orthorhombic Ce₂ReC₂ in Pnma
functional: DFT (r2SCAN)
cerium 5d density of states at the Fermi energy per eV per cerium atom: 0.39
cerium 4f density of states at the Fermi energy per eV per cerium atom: 1.51
rhenium 5d density of states at the Fermi energy per eV per rhenium atom: 0.41
carbon 2p density of states at the Fermi energy per eV per carbon atom: 0.11

Ag2PSe4 in Cmcm
functional: DFT (r2SCAN)
optical reflectivity R at 450 nm: 29 %
optical reflectivity R at 550 nm: 24 %
optical reflectivity R at 633 nm: 19 %
optical reflectivity R at 650 nm: 18 %